Compound, Space group, Case, Theory, Remark, Result
bismuth oxyselenide (101), "I4/mmm, no. 139", 7.5 Å film, PBE, -, surface energy 0.34 J/m^2
antimony sulfoiodide, "Pnma, no. 62", "I-site Te, 25% Te", PBE+D3(BJ), -, "length of lattice vector a 8.416 Å; cell parameter along the b axis 3.960 Å; unit-cell edge length c 10.09 Å; doped-site bond distance d_avg, averaged over the 2 nearest neighbours 2.970 Å; ΔV_atom/V_atom -2.726 %"
wolframite indium tantalate, "P2/c, no. 13", "neutral In monovacancy, 24-atom cell, from the pure elements", MACE-MPA-0+D3(BJ) (machine-learned potential), -, formation enthalpy 9.36 eV
Ta4Nb4C5P3, "Cm, no. 8", -, PBE, -, density of states within about 0.4 eV of the Fermi energy 0.656 states/eV per atom; mixing enthalpy with respect to Pmm2 TaNbP2 and Pmm2 TaNbC2 197.2 meV per atom
Al3As2Sb, "P3m1, no. 156", "Sb-site Sn, 1 in 4", PBE, doubtful: it includes the strain energy of another functional's geometry, substitution energy 1.02 eV
calcium plumbate (010), "Pbam, no. 55", 9.7 Å film, r²SCAN, -, surface energy 1.22 J/m^2
tetragonal calcium tungstate, -, -, HSE06@PBE, -, calculated minimum direct band gap 5.838 eV
Ru2CuAl intermetallic, "Pmn21, no. 31", "(100) surface plane, 6.5 Å film", PBEsol, -, surface energy 1.87 J/m^2